First-principles data

crystal; system; theory; remark; mean bond length of N bound to 4 cations (inside the film) [Å]; mean Bader charge of N bound to 4 cations (inside the film) [e]
free-standing (101) slab of tetragonal (P42/nmc) ZrO₂ with 5 cation layers; indexed with a = 3.6 Å, b = 3.6 Å, c = 5.2 Å, 1 × (3 O → 2 N) per face per 45 Å² cell; r2SCAN+rVV10; "not checked against measurements; it may have no barrier to the lower form; only metastable"; 2.17; -1.69